Calculated properties

DFT (r2SCAN) gives YSiGeNbO8 in I-4m2 a formation energy of -2.8 eV per atom.
DFT (LDA) gives PbGeSi2N4O2 in P1 (remark: doubtful: it includes the strain energy of another functional's geometry) a formation energy of -1.1 eV per atom.
DFT-PBE predicts that Sr2ScNbO6 in P4/mmm has a formation energy of -3.1 eV per atom.
DFT-PBEsol predicts that TaNbSe5 in Imma (remark: doubtful: it includes the strain energy of another functional's geometry) has a formation energy of -0.4 eV per atom.
DFT (r2SCAN) predicts that Mg5Co9P7 in P-6 (remark: doubtful: it includes the strain energy of another functional's geometry) has a formation energy of -0.5 eV per atom.
DFT-PBEsol predicts that Mg2InAl3O8 in Cm has a formation energy of -2.7 eV per atom.
PBE+D3(BJ) predicts that VWS3Se in P3m1 has a formation energy of -0.9 eV per atom.
DFT (LDA) gives Ca2PF in R-3m (remark: doubtful: it includes the strain energy of another functional's geometry) a formation energy of -2.1 eV per atom.
PET-OMAD-S (machine-learned potential) predicts that Ag2Nb3S6Te in Amm2 has a formation energy of -0.9 eV per atom.
DFT-PBEsol gives Sb2FeNiS2 in Pm (remark: doubtful: it includes the strain energy of another functional's geometry) a formation energy of -0.2 eV per atom.
DFT-PBE predicts that K2AuP in Cmcm has a formation energy of -0.5 eV per atom.
SevenNet-l3i5 (machine-learned potential) predicts that SnGeO4 in P-42_1m has a formation energy of -1.6 eV per atom.